Simulation summary

BH₃(ads) on Ir(111) by rev-vdW-DF2 -> shortest B–Ir bond length between adsorbate and surface 2.12 angstrom, shortest H–Ir bond length between adsorbate and surface 1.81 angstrom, maximum B–H bond distance in the adsorbate 1.35 angstrom
B atom adsorbed on IrSi(011), Si-terminated, in the setting with b < a < c by rev-vdW-DF2 -> shortest B–Ir bond length between adsorbate and surface 2.04 angstrom, shortest B–Si bond length between adsorbate and surface 2.14 angstrom